| Formula | Case | Theory | Remark | Result |
|---|---|---|---|---|
| a free-standing (111) film of 5 cation layers cut from polar orthorhombic (Pca21) ZrO2 | polar axis c, with 1 NH3 taken up on each face per 46 Å² cell | PBEsol on r2SCAN+rVV10 geometries | not checked against measurements; includes the effect of the field from its faces' net charge | surface excess energy per unit area relative to the parent crystal and gaseous NH$_{3}$ at 0 K, averaged over both sides 0.837 J/m2; total energy referenced to the bulk monoclinic (P21/c) crystal and isolated NH$_{3}$ molecules at T = 0 K 291.3 meV per cation; adsorption energy per NH$_{3}$ relative to the bare film (negative if favorable) -1.297 eV |
| otherwise H-covered 4H-SiC(000-1) with bilayer steps | reaction CH3* → CH3(g) (desorption of a radical) at a surface Si atom at a step's edge, a neighbouring Si bears H, 2.62 nm² cell | r2SCAN+rVV10 | not checked against measurements | desorption energy (E$_{des}$) 3.53 eV |
| amorphous In-Ga-Zn-O (In:Ga:Zn = 2:3:1) | In atom (neighbours O at 2.09, 2.10, 2.12, 2.21 and 2.31 Å; nearest metal Ga at 3.13 Å; 2.37 Å from the defect) at an O vacancy (charge +1; the missing O was bonded to 2 In and 2 Ga; nearest metals In at 2.0 Å, In at 2.4 Å, Ga at 2.4 Å, Ga at 2.7 Å and Zn at 3.1 Å) | r²SCAN | a learned potential made the glass; it may ionize in a larger cell; this form is never the stable one in HSE06 | s-like net spin within the atom's PAW radius 0.014 electrons; p component of the local spin magnetization in the PAW sphere 0.009 electrons; d spin density integrated over the atom's PAW sphere 0.004 electrons |
| Co(CO)3(NO) adsorbed on Al/Co-terminated CoAl(110) | - | RPBE//rev-vdW-DF2 | the same calculation in rev-vdW-DF2 missed its lab check on binding energies; some starts fell apart, so it may be short-lived | ΔG$_{ads}$ (harmonic approximation, 200 °C, 10 Pa) 0.30 eV; ΔG$_{ads}$ (harmonic approximation, 300 °C, 10 Pa) 0.59 eV; ΔG$_{ads}$ (harmonic approximation, 400 °C, 10 Pa) 0.88 eV |
| β-Si3N4(0001) with 6.0 NH2 and 6.0 NH per nm² | reaction N-H* + N-SiH(NMe2)2* → (N)2SiH(NMe2)* + HNMe2 (later ligand exchange; following N-H* + SiH(NMe2)3 → N-SiH(NMe2)2* + HNMe2; the grafted Si is bonded to one NH of the surface), 1.50 nm² cell | rev-vdW-DF2//r2SCAN+rVV10 | r2SCAN+rVV10 missed its lab check on barriers; a lower path may exist; may be largely strain | E$_{act}$ 2.32 eV; reverse activation barrier with an intermediate as starting state 1.34 eV; max(E$_{j}$ − E$_{i}$) over all states i and later states j of the reaction path, including the desorbed state 2.32 eV |
| gaseous SnCpMe3 | name: (cyclopentadienyl)trimethyltin | PBE0-D3(BJ)//ωB97X-D3(BJ) | not checked against measurements | vertical ionization potential 7.82 eV; AIE 7.34 eV; adiabatic electron affinity (anion optimises to a rearranged structure) 0.09 eV; VDE of the rearranged anion 1.79 eV |
| amorphous In-Ga-Zn-O (In:Ga:Zn = 3:1:1) | O atom (of a hydroxyl; neighbours Ga at 1.94 Å (which has 4 O), Zn at 2.06 Å (4 O); H at 0.972 Å; 0.97 Å from the defect) at interstitial H (charge +1; as a hydroxyl; nearest metals Ga at 2.4 Å, Zn at 2.7 Å, Zn at 2.8 Å, Zn at 2.9 Å and Ga at 3.0 Å), 1 eV broadening, energy scale calibrated to ZnO's measured peak | r2SCAN with half a core hole | such values missed their lab check; a learned potential made the glass | O K-edge absorption onset at a cross section of 0.25 Mb 534.10 eV; O K-edge XAS intensity-weighted average energy (IWAE, 528–548 eV) 539.99 eV; energy of the 1st of 2 peaks in the oxygen K-edge X-ray absorption spectrum 537.9 eV; E$_{peak}$ (O K-edge XAS, 2nd of 2 peaks) 542.1 eV |
| the gas-phase reaction Mo((CH3)3CN)2(N(CH3)2)2 → Mo((CH3)3CN)2(CH3NCH2) + HN(CH3)2 | - | transition-state theory on ωB97M(2)//PBE0-D3(BJ) with Lindemann falloff | the same calculation in ωB97M-V missed its lab check on main-group rates; the saddle lies below the separated products | log10 k (s⁻¹) at 300 °C in 100 Pa N$_{2}$ -3.0 |